DFT results

According to r²SCAN, monoclinic Fe3PdPt6 in P21/m has a PDOS(E_F) of iron 3d orbitals per eV per atom of Fe of 0.77, a PDOS(E_F) of palladium 4d orbitals per eV per atom of Pd of 0.62 and a PDOS(E_F) of platinum 5d orbitals per eV per atom of Pt of 0.42.
At the r2SCAN+U level, Mg3Cr3O8 in R-3m shows a PDOS(E_F) of chromium 3d orbitals per eV per atom of Cr of 0.36 and a PDOS(E_F) of oxygen 2p orbitals per eV per atom of O of 0.066.
According to r²SCAN, monoclinic Sr2Pd6P in C2/m has a PDOS(E_F) of strontium 4d orbitals per eV per atom of Sr of 0.28, a PDOS(E_F) of palladium 4d orbitals per eV per atom of Pd of 0.31 and a PDOS(E_F) of phosphorus 3p orbitals per eV per atom of P of 0.79.
According to r²SCAN, orthorhombic MnInZrSe3 in Cmcm has a PDOS(E_F) of manganese 3d orbitals per eV per atom of Mn of 0.38, a PDOS(E_F) of indium 5s orbitals per eV per atom of In of 0.021, a PDOS(E_F) of indium 5p orbitals per eV per atom of In of 0.13, a PDOS(E_F) of zirconium 4d orbitals per eV per atom of Zr of 1.14 and a PDOS(E_F) of selenium 4p orbitals per eV per atom of Se of 0.067.
At the r²SCAN level, MoPd6Al in P4/mmm shows a PDOS(E_F) of molybdenum 4d orbitals per eV per atom of Mo of 1.47, a PDOS(E_F) of palladium 4d orbitals per eV per atom of Pd of 0.22 and a PDOS(E_F) of aluminum 3p orbitals per eV per atom of Al of 0.30.
According to r²SCAN, tetragonal Ba3PtO5 in P4/mbm has a PDOS(E_F) of barium 5d orbitals per eV per atom of Ba of 0.074, a PDOS(E_F) of platinum 5d orbitals per eV per atom of Pt of 2.04 and a PDOS(E_F) of oxygen 2p orbitals per eV per atom of O of 0.85.
According to r²SCAN, hexagonal Ti3Ni2Au3 in P-62m has a PDOS(E_F) of titanium 3d orbitals per eV per atom of Ti of 1.11, a PDOS(E_F) of nickel 3d orbitals per eV per atom of Ni of 0.26 and a PDOS(E_F) of gold 5d orbitals per eV per atom of Au of 0.12.
At the r²SCAN level, Zr8Co2Ni in C2/m shows a PDOS(E_F) of zirconium 4d orbitals per eV per atom of Zr of 0.74, a PDOS(E_F) of cobalt 3d orbitals per eV per atom of Co of 0.38 and a PDOS(E_F) of nickel 3d orbitals per eV per atom of Ni of 0.57.
According to r²SCAN, C54-titanium disilicide has a PDOS(E_F) of titanium 3d orbitals per eV per atom of Ti of 0.73 and a PDOS(E_F) of silicon 3p orbitals per eV per atom of Si of 0.12.
According to r²SCAN, Mg5Pd3 in P-62m has a PDOS(E_F) of palladium 4d orbitals per eV per atom of Pd of 0.13.
According to r2SCAN+rVV10, monoclinic Ag2AuTe2 in C2/m has a PDOS(E_F) of silver 4d orbitals per eV per atom of Ag of 0.034, a PDOS(E_F) of gold 5d orbitals per eV per atom of Au of 0.17, a PDOS(E_F) of tellurium 5s orbitals per eV per atom of Te of 0.016 and a PDOS(E_F) of tellurium 5p orbitals per eV per atom of Te of 0.39.
According to r²SCAN, tetragonal Ti4Pd5Zn in P4/mmm has a PDOS(E_F) of titanium 3d orbitals per eV per atom of Ti of 1.21, a PDOS(E_F) of palladium 4d orbitals per eV per atom of Pd of 0.25 and a PDOS(E_F) of zinc 3d orbitals per eV per atom of Zn of 0.006.
According to r²SCAN, MoPd5Zn4 in P4/mmm has a PDOS(E_F) of molybdenum 4d orbitals per eV per atom of Mo of 0.98, a PDOS(E_F) of palladium 4d orbitals per eV per atom of Pd of 0.16 and a PDOS(E_F) of zinc 3d orbitals per eV per atom of Zn of 0.007.
At the r²SCAN level, YFeAl2 in Cmcm shows a PDOS(E_F) of yttrium 4d orbitals per eV per atom of Y of 0.50, a PDOS(E_F) of iron 3d orbitals per eV per atom of Fe of 0.97 and a PDOS(E_F) of aluminum 3p orbitals per eV per atom of Al of 0.27.
At the r²SCAN level, Zr6CoPd2 in P-62m shows a PDOS(E_F) of zirconium 4d orbitals per eV per atom of Zr of 0.90, a PDOS(E_F) of cobalt 3d orbitals per eV per atom of Co of 0.44 and a PDOS(E_F) of palladium 4d orbitals per eV per atom of Pd of 0.19.
At the r²SCAN level, tetragonal Mg4TiPt5 in P4/mmm shows a PDOS(E_F) of titanium 3d orbitals per eV per atom of Ti of 1.43 and a PDOS(E_F) of platinum 5d orbitals per eV per atom of Pt of 0.21.
At the r²SCAN level, orthorhombic Au10Al2Bi in Fmmm shows a PDOS(E_F) of gold 5d orbitals per eV per atom of Au of 0.076, a PDOS(E_F) of aluminum 3p orbitals per eV per atom of Al of 0.29, a PDOS(E_F) of bismuth 6s orbitals per eV per atom of Bi of 0.011 and a PDOS(E_F) of bismuth 6p orbitals per eV per atom of Bi of 0.85.
At the r²SCAN level, tetragonal Ni4Pd5Cu in P4/mmm shows a PDOS(E_F) of nickel 3d orbitals per eV per atom of Ni of 1.66, a PDOS(E_F) of palladium 4d orbitals per eV per atom of Pd of 0.66 and a PDOS(E_F) of copper 3d orbitals per eV per atom of Cu of 0.21.
At the r²SCAN level, orthorhombic TbRhZn in Pnma shows a PDOS(E_F) of terbium 5d orbitals per eV per atom of Tb of 0.55, a PDOS(E_F) of rhodium 4d orbitals per eV per atom of Rh of 0.28 and a PDOS(E_F) of zinc 3d orbitals per eV per atom of Zn of 0.008.
At the r²SCAN level, trigonal HfNbGeC in P-3m1 shows a PDOS(E_F) of hafnium 5d orbitals per eV per atom of Hf of 0.41, a PDOS(E_F) of niobium 4d orbitals per eV per atom of Nb of 0.56, a PDOS(E_F) of germanium 4s orbitals per eV per atom of Ge of 0.024, a PDOS(E_F) of germanium 4p orbitals per eV per atom of Ge of 0.30 and a PDOS(E_F) of carbon 2p orbitals per eV per atom of C of 0.077.
At the r²SCAN level, Y5Ru2Bi in I4/mcm shows a PDOS(E_F) of yttrium 4d orbitals per eV per atom of Y of 0.85, a PDOS(E_F) of ruthenium 4d orbitals per eV per atom of Ru of 0.58, a PDOS(E_F) of bismuth 6s orbitals per eV per atom of Bi of 0.015 and a PDOS(E_F) of bismuth 6p orbitals per eV per atom of Bi of 0.26.
At the r2SCAN+rVV10 level, trigonal BaLaPt in P-3m1 shows a PDOS(E_F) of barium 5d orbitals per eV per atom of Ba of 0.71, a PDOS(E_F) of lanthanum 5d orbitals per eV per atom of La of 1.15, a PDOS(E_F) of lanthanum 4f orbitals per eV per atom of La of 0.078 and a PDOS(E_F) of platinum 5d orbitals per eV per atom of Pt of 0.11.
At the r²SCAN level, orthorhombic La2Pt8Sn in Amm2 shows a PDOS(E_F) of lanthanum 5d orbitals per eV per atom of La of 0.28, a PDOS(E_F) of lanthanum 4f orbitals per eV per atom of La of 0.043, a PDOS(E_F) of platinum 5d orbitals per eV per atom of Pt of 0.41, a PDOS(E_F) of tin 5s orbitals per eV per atom of Sn of 0.050 and a PDOS(E_F) of tin 5p orbitals per eV per atom of Sn of 0.31.
According to r²SCAN, orthorhombic MoRh2Pt in Ama2 has a PDOS(E_F) of molybdenum 4d orbitals per eV per atom of Mo of 0.81, a PDOS(E_F) of rhodium 4d orbitals per eV per atom of Rh of 0.95 and a PDOS(E_F) of platinum 5d orbitals per eV per atom of Pt of 0.59.
According to r²SCAN, orthorhombic Ca5Mg2Zn in Pbam has a PDOS(E_F) of calcium 3d orbitals per eV per atom of Ca of 0.79 and a PDOS(E_F) of zinc 3d orbitals per eV per atom of Zn of 0.006.
At the r²SCAN level, Y3Cr8Al28 in C2/m shows a PDOS(E_F) of yttrium 4d orbitals per eV per atom of Y of 0.48, a PDOS(E_F) of chromium 3d orbitals per eV per atom of Cr of 0.66 and a PDOS(E_F) of aluminum 3p orbitals per eV per atom of Al of 0.17.
According to r²SCAN, Ni3RhPd in P-1 has a PDOS(E_F) of nickel 3d orbitals per eV per atom of Ni of 1.18, a PDOS(E_F) of rhodium 4d orbitals per eV per atom of Rh of 0.78 and a PDOS(E_F) of palladium 4d orbitals per eV per atom of Pd of 0.55.
According to r²SCAN, orthorhombic SrAg2ZnAl in Imm2 has a PDOS(E_F) of strontium 4d orbitals per eV per atom of Sr of 0.45, a PDOS(E_F) of silver 4d orbitals per eV per atom of Ag of 0.048, a PDOS(E_F) of zinc 3d orbitals per eV per atom of Zn of 0.009 and a PDOS(E_F) of aluminum 3p orbitals per eV per atom of Al of 0.75.
At the r²SCAN level, monoclinic Y3Cu2In4 in C2/m shows a PDOS(E_F) of yttrium 4d orbitals per eV per atom of Y of 0.92, a PDOS(E_F) of copper 3d orbitals per eV per atom of Cu of 0.11, a PDOS(E_F) of indium 5s orbitals per eV per atom of In of 0.021 and a PDOS(E_F) of indium 5p orbitals per eV per atom of In of 0.26.
At the r²SCAN level, tetragonal Cr2Pu3N6 in I4/mmm shows a PDOS(E_F) of chromium 3d orbitals per eV per atom of Cr of 0.50, a PDOS(E_F) of plutonium 6d orbitals per eV per atom of Pu of 0.12, a PDOS(E_F) of plutonium 5f orbitals per eV per atom of Pu of 0.96 and a PDOS(E_F) of nitrogen 2p orbitals per eV per atom of N of 0.13.
At the r²SCAN level, monoclinic Ba3PtGa2 in C2/c shows a PDOS(E_F) of barium 5d orbitals per eV per atom of Ba of 0.46, a PDOS(E_F) of platinum 5d orbitals per eV per atom of Pt of 0.16, a PDOS(E_F) of gallium 4s orbitals per eV per atom of Ga of 0.016 and a PDOS(E_F) of gallium 4p orbitals per eV per atom of Ga of 0.40.
At the r²SCAN level, V2W3Mo4 in P-3m1 shows a PDOS(E_F) of vanadium 3d orbitals per eV per atom of V of 0.56, a PDOS(E_F) of tungsten 5d orbitals per eV per atom of W of 0.31 and a PDOS(E_F) of molybdenum 4d orbitals per eV per atom of Mo of 0.36.